Computed values

| Compound | Space group | System | Method | Result |
|---|---|---|---|---|
| Fe(SCN)2 | C2/m | (112) surface | DFT (r2SCAN) | surface energy 0.09 J/m2 |
| AgZnInSe<sub>3</sub> | C222<sub>1</sub> | - | r2SCAN+rVV10 | energy of formation -0.59 eV/atom |
| TiSn2 | Fddd | - | DFT (r2SCAN) | phonon-limited resistivity at 300 K along the best direction in r2SCAN 56.96 μΩ cm; ratio of the highest to the lowest resistivity by direction in r2SCAN 2.13; phonon-limited resistivity at 77 K by Ziman's formula in r2SCAN 13.92 μΩ cm; rise of the phonon-limited resistivity with temperature at 300 K in r2SCAN 0.351 % per K; Drude lifetime of the electrons at 300 K in r2SCAN 6.0 fs; plasma energy in r2SCAN 3.40 eV |
| HfTaAlC | P6<sub>3</sub>mc | - | DFT (r2SCAN) | volume 15.3 Å³/atom |